Calculated properties

periclase (magnesium oxide), interstitial Pd atom, at the chemical potential limit most favorable to the defect by r2SCAN with HSE06 band edges → defect formation energy E^f for a mid-gap Fermi level 9.73 eV
Ag2P3 (C2/m), Se on P's site, site 8j at 0.17 0.38 0.68, in the growth that favours it most by r2SCAN with HSE06 band edges → defect formation energy E^f for a mid-gap Fermi level 1.02 eV